DFT results

r2SCAN+rVV10 gives one triplet O2 molecule in compacted SiO2 glass (static, min.-energy site, 1 cell, d(center–nearest atom) = 2.79 Å in pristine glass, min. contact d(O···O) = 2.75 Å) (remark: the glass is a bond-switching model; the search can miss sites where the gas takes an electron or reacts) a highest harmonic eigenfrequency of the guest with the glass immobilised of 1630 cm⁻¹, a 2nd highest harmonic eigenfrequency of the guest with the glass immobilised of 170 cm⁻¹, a 3rd highest harmonic vibrational wavenumber of the guest in the rigid glass of 110 cm⁻¹, a harmonic vibrational frequency of the guest's 4th highest mode with the glass atoms frozen of 90 cm⁻¹, a harmonic vibrational frequency of the guest's 5th highest mode with the glass atoms frozen of 90 cm⁻¹ and a harmonic vibrational frequency of the guest's 6th highest mode with the glass atoms frozen of 50 cm⁻¹.